First-principles data

crystal; system; method; remark; result
In_As near the HfO2/InAs(001) interface with In termination of the InAs; depth 8.2 Å into InAs from interface 1 (top cation-terminated InAs(001)/HfO2 interface), bonded to 4 In; TASK; "one site in one model; one charge is only metastable; not converged with the cell's size; the same calculation in HSE06 missed its lab check"; E(+2/+1) − E_V, with E_V of InAs -0.13 eV
In dangling bond (backed by two As and two O) with Si in place of the In near the interface of Al2O3 on In-terminated InAs(001); interface 1 (cation-terminated upper (001) face of InAs under Al2O3), 1.0 Å into InAs; HISS; "one site in one model; one charge is only metastable; the defect moves or rebonds away from this site; the same calculation in HSE06 missed its lab check"; "E(+2/0) − E_V, with E_V of InAs 1.06 eV; E(+1/0) − E_V, with E_V of InAs 0.89 eV"